Simulation summary

Task: estimate the DFT (PBEsol) result for LiNaPb2Cl6 [R3].
Answer: strong-absorption onset (α = 10 μm⁻¹) 3.978 eV, optical reflectivity at a wavelength of 589 nm 13.65 %, RI at 589 nm 2.172, absorption index k at 589 nm 0.000, RI at 193 nm 1.514 and absorption index k at 193 nm 1.198

Task: estimate the hybrid DFT (HSE06) result for potassium cyanide (KCN) [Cc, no. 9].
Answer: strong-absorption onset (α = 10 μm⁻¹) 7.689 eV, optical reflectivity at a wavelength of 589 nm 4.040 %, RI at 589 nm 1.503, absorption index k at 589 nm 0.000, RI at 193 nm 1.692 and absorption index k at 193 nm 0.000
As measured, KCN (Fm-3m) has a refractive index of 1.41 (single crystal, at 589 nm, 298 K).

Q: What does mBJ give for Ti4Co3IrP4 [P-43m] (on the lattice of Ti4Co3IrAs4)?
A: The strong-absorption onset (α = 10 μm⁻¹) is 1.928 eV, the optical reflectivity at a wavelength of 589 nm is 56.03 %, the RI at 589 nm is 6.638, the absorption index k at 589 nm is 1.428, the RI at 193 nm is 1.726 and the absorption index k at 193 nm is 2.175.

Q: What does hybrid DFT (HSE06) give for ordered Mg$_{0.5}$Cd$_{0.5}$Se [Amm2, no. 38] (under biaxial strain of -0.5% in the (100) plane)?
A: The strong-absorption onset (α = 10 μm⁻¹) is 3.711 eV, the optical reflectivity at a wavelength of 589 nm is 15.79 %, the RI at 589 nm is 2.318, the absorption index k at 589 nm is 0.000, the RI at 193 nm is 2.481 and the absorption index k at 193 nm is 1.492.

Task: estimate the hybrid DFT (HSE06) result for cadmium diarsenide (CdAs$_{2}$) [I4$_{1}$22, no. 98] ((110) biaxial strain, ε$_{∥}$ = +2%, ε$_{⊥}$ = 0).
Answer: strong-absorption onset (α = 10 μm⁻¹) 2.085 eV, optical reflectivity at a wavelength of 589 nm 37.17 %, RI at 589 nm 4.062, absorption index k at 589 nm 0.488, RI at 193 nm 1.438 and absorption index k at 193 nm 2.197

Q: What does r2SCANh give for MgGeS$_{3}$ [Pnma, no. 62]?
A: The strong-absorption onset (α = 10 μm⁻¹) is 1.784 eV, the optical reflectivity at a wavelength of 589 nm is 38.90 %, the RI at 589 nm is 3.950, the absorption index k at 589 nm is 1.165, the RI at 193 nm is 2.569 and the absorption index k at 193 nm is 1.994.

Q: What does hybrid DFT (HSE06) give for ZrSnSi$_{2}$O$_{8}$ [I$\bar{4}$, no. 82] ((001) biaxial strain, ε$_{∥}$ = +3%, ε$_{⊥}$ = 0)?
A: The strong-absorption onset (α = 10 μm⁻¹) is 4.755 eV, the optical reflectivity at a wavelength of 589 nm is 11.13 %, the RI at 589 nm is 2.001, the absorption index k at 589 nm is 0.000, the RI at 193 nm is 2.192 and the absorption index k at 193 nm is 0.427.

Task: estimate the DFT (r2SCAN) result for lead copper indium sulfide (PbCu$_{3}$InS$_{4}$) [Ama2, no. 40].
Answer: strong-absorption onset (α = 10 μm⁻¹) 1.831 eV, optical reflectivity at a wavelength of 589 nm 35.97 %, RI at 589 nm 3.721, absorption index k at 589 nm 0.977, RI at 193 nm 1.927 and absorption index k at 193 nm 2.050

Q: What does HSE12s give for H$_{4}$NiO$_{2}$F$_{2}$ [C2/m, no. 12]?
A: The strong-absorption onset (α = 10 μm⁻¹) is 10.78 eV, the optical reflectivity at a wavelength of 589 nm is 3.130 %, the RI at 589 nm is 1.430, the absorption index k at 589 nm is 0.000, the RI at 193 nm is 1.487 and the absorption index k at 193 nm is 0.000.

Q: What does mBJ give for gold(III) chloride (AuCl$_{3}$) [P2$_{1}$/c, no. 14]?
A: The strong-absorption onset (α = 10 μm⁻¹) is 2.296 eV, the optical reflectivity at a wavelength of 589 nm is 20.51 %, the RI at 589 nm is 2.647, the absorption index k at 589 nm is 0.140, the RI at 193 nm is 1.488 and the absorption index k at 193 nm is 0.147.

Task: estimate the DFT (PBEsol) result for ordered In$_{0.6}$Al$_{0.4}$P$_{0.6}$Sb$_{0.4}$ [Imm2, no. 44].
Answer: strong-absorption onset (α = 10 μm⁻¹) 1.909 eV, optical reflectivity at a wavelength of 589 nm 39.65 %, RI at 589 nm 4.274, absorption index k at 589 nm 0.716, RI at 193 nm 1.000 and absorption index k at 193 nm 2.322

Task: estimate the DFT (PBEsol) result for chromium silver oxide (Cr$_{3}$AgO$_{8}$) [C2/m, no. 12].
Answer: strong-absorption onset (α = 10 μm⁻¹) 1.111 eV, optical reflectivity at a wavelength of 589 nm 26.01 %, RI at 589 nm 2.683, absorption index k at 589 nm 0.970, RI at 193 nm 1.645 and absorption index k at 193 nm 1.181

Q: What does DFT (PBEsol) give for Sr2Sc2O5 [P4/mmm]?
A: The strong-absorption onset (α = 10 μm⁻¹) is 4.261 eV, the optical reflectivity at a wavelength of 589 nm is 14.16 %, the RI at 589 nm is 2.207, the absorption index k at 589 nm is 0.000, the RI at 193 nm is 2.350 and the absorption index k at 193 nm is 1.446.

Task: estimate the DFT (r2SCAN) result for double perovskite Ba2MgWO6 [Fm-3m].
Answer: strong-absorption onset (α = 10 μm⁻¹) 3.914 eV, optical reflectivity at a wavelength of 589 nm 15.15 %, RI at 589 nm 2.275, absorption index k at 589 nm 0.000, RI at 193 nm 1.566 and absorption index k at 193 nm 0.172

Q: What does hybrid DFT (HSE06) give for tetragonal BaTiO3 [P4mm]?
A: The strong-absorption onset (α = 10 μm⁻¹) is 4.395 eV, the optical reflectivity at a wavelength of 589 nm is 14.31 %, the RI at 589 nm is 2.217, the absorption index k at 589 nm is 0.000, the RI at 193 nm is 1.895 and the absorption index k at 193 nm is 1.593.
Measurements on it find a refractive index of 2.4 (average index).

Task: estimate the DD-PBE0 result for magnesium mercury sulfide (MgHg$_{2}$S$_{3}$) [Cc, no. 9].
Answer: strong-absorption onset (α = 10 μm⁻¹) 2.757 eV, optical reflectivity at a wavelength of 589 nm 20.50 %, RI at 589 nm 2.620, absorption index k at 589 nm 0.277, RI at 193 nm 2.451 and absorption index k at 193 nm 1.008